DFT results

| Crystal | Space group | System | Theory | Remark | Result |
|---|---|---|---|---|---|
| GeSiO<sub>4</sub> | #109 | uniaxial [110] strain of -1% | DFT-r2SCAN | - | lowest ω<sub>opt</sub>(Γ) (< 0 if imaginary) 199.5 cm-1; orientation-averaged phonon thermal conductivity at room temperature 34.30 W/(m·K); κ<sub>ph</sub>(300 K) perpendicular to the c axis 30.60 W/(m·K); lattice thermal conductivity κ<sub>L</sub> along c at room temperature 41.71 W/(m·K); isotopically pure lattice thermal conductivity κ<sub>pure</sub> at room temperature, averaged over x, y and z 35.63 W/(m·K) |
| Hf2PdAl3 | R-3m | - | DFT-PBEsol | - | cell volume per atom 16.7 Å³/atom |
| RbInSe | #63 | uniaxial [010] strain of +1% | MACE-MPA-0 (machine-learned potential) | - | cell volume per atom 35.6 Å³/atom |
| VWRh6 | P4/mmm | - | DFT-r2SCAN | - | unit-cell edge length a 5.380 Å; length of lattice vector c 3.806 Å; density 12.85 g/cm^3; mean nearest-neighbour (NN) spacing 2.682 Å |
| Ag<sub>2</sub>GeSTe<sub>2</sub> | #36 | - | DFT-PBEsol | - | bulk modulus B 51 GPa |
| Nb<sub>4</sub>W<sub>5</sub> | #164 | - | DFT-HSE06 | - | formation energy -0.06 eV/atom |
| tellurium trioxide | #167 | uniaxial [0001] strain of +2% | OFR2 | - | E(ε) − E(0) 2.790 meV/atom; σ<sub>uniaxial</sub> (tensile > 0) 3.876 GPa |
| Ca<sub>5</sub>MgSe<sub>6</sub> | #8 | - | r2SCANh | doubtful: it includes the strain energy of another functional's geometry | mixing energy relative to MgSe and CaSe in the F-43m structure 14.09 meV/atom |
| CsRbPdS<sub>2</sub> | #44 | - | PBEsol+DMFT | - | max. long-lived d moment (PM state) 0.013 μB; highest instantaneous on-site magnetic moment of the d electrons 0.789 μB |
| LiTlBr2 | Cmcm | - | r2SCAN+rVV10+SOC | - | cell volume per atom 28.9 Å³/atom |
| AuAsS2 | Pm | - | PBE0 | - | calculated bandgap energy 1.69 eV |
| Rb<sub>2</sub>ThAu<sub>2</sub>Te<sub>4</sub> | #12 | - | HSEsol | - | calculated bandgap energy 1.36 eV |
| Si<sub>9</sub>C | #160 | - | vdW-DF3-opt1 | - | average DOS within approximately ±0.2 eV of the Fermi level 0.056 states/eV per atom |
| GaAl5N6 | P31m | - | DFT-HSE06 | - | calculated bandgap energy 5.19 eV |
| Cu<sub>10</sub>SnGe | #12 | under an applied pressure of 1.5 GPa | DFT-r2SCAN | - | lowest ω<sub>opt</sub>(Γ) (< 0 if imaginary) 64.27 cm-1 |
| WVS3Se | P3m1 | +1% biaxial strain in the (0001) plane | PBEsol+SOC | - | average DOS within approximately ±0.2 eV of the Fermi level 0.371 states/eV per atom; maximum site-projected spin moment 0.689 μB; magnitude of the largest atomic orbital magnetic moment 0.006 μB |
| Au<sub>6</sub>In | #123 | in the unit cell of Au<sub>6</sub>Ag | DFT (LDA) | - | average DOS within approximately ±0.2 eV of the Fermi level 0.300 states/eV per atom |
| Nb<sub>3</sub>VAu<sub>4</sub> | #139 | - | DFT (LDA) | doubtful: it includes the strain energy of another functional's geometry | mixing energy relative to NbAu and VAu in the P4/mmm structure 26.45 meV/atom |
| TiNbAs | #129 | in the unit cell of ScNbAs | DFT-PBEsol | - | average DOS within approximately ±0.2 eV of the Fermi level 0.769 states/eV per atom; free-carrier plasma energy averaged over all directions 3.635 eV; Drude plasma frequency for light polarized in the basal plane 4.091 eV; Drude plasma frequency for light polarized along c 2.480 eV; ρ<sub>0λ</sub> averaged over transport directions 15.01 10⁻¹⁶ Ω m²; basal-plane ρλ 12.94 10⁻¹⁶ Ω m² |
| Pb<sub>3</sub>HgSTe<sub>3</sub> | #38 | - | DFT-r2SCAN | - | hole effective mass (harmonic mean over directions) 0.204 mₑ |
| Li<sub>3</sub>Ti<sub>3</sub>Ir<sub>3</sub>SnSi<sub>2</sub> | #44 | under biaxial strain of +1.5% in the (100) plane | DFT-HSE06 | - | calculated minimum vertical band gap 1.841 eV; E(ε) − E(0) 6.882 meV/atom; average in-plane stress (tensile positive) 5.167 GPa |
| NaPbIrH<sub>6</sub> | #216 | - | DFT-PBEsol | - | calculated bandgap energy 1.81 eV |
| FeIr2Rh | I-4m2 | - | DFT-PBEsol | - | magnetic moment 0.68 μB/atom |
| AgHTe | #11 | - | DFT-r2SCAN | - | bulk modulus B 18 GPa |